First-principles data

With TASK, we obtain for ordered MgSe₀.₇₅Te₀.₂₅ (space group Cm) a CBM effective mass of 0.30 m₀.
With PBE, we obtain for Al₅InAs₃P₃ (space group P1) (remark: doubtful) a CBM effective mass of 0.32 m₀.
With SCAN, we obtain for NaNCO (space group Cm) a CBM effective mass of 0.64 m₀.
With rev-vdW-DF2, we obtain for SnGeSSe (space group P21/m) a CBM effective mass of 0.22 m₀.
Calculations on Cd2ZnSeTe2 (space group Imm2) with PBEsol yield a CBM effective mass of 0.06 m₀.
Calculations on a sheet of Sb3Ga3Se6TeS2 with PBEsol yield a CBM effective mass of 0.32 m₀.
Calculations on ScHgGaO₄ (space group R3m) with LDA yield a CBM effective mass of 0.29 m₀.
Calculations on a nanosheet of ordered WS₁.₅Se₀.₅ (space group Cm) (3-layer stack) with r2SCAN+rVV10 (remark: doubtful) yield a CBM effective mass of 0.45 m₀.
Calculations on ordered W₀.₅Mo₀.₅O₂ (space group Cm) with r2SCAN+rVV10 (remark: doubtful) yield a CBM effective mass of 0.64 m₀.
With LDA, we obtain for Cd₄Zn₂SeSTe₄ (space group C2) a CBM effective mass of 0.06 m₀.
With optB88-vdW, we obtain for Hf₂SnS₆ (space group C2/m) a CBM effective mass of 0.64 m₀.
Calculations on ordered ScTa₀.₅Nb₀.₅O₄ (space group C222) with PBE (remark: doubtful) yield a CBM effective mass of 0.50 m₀.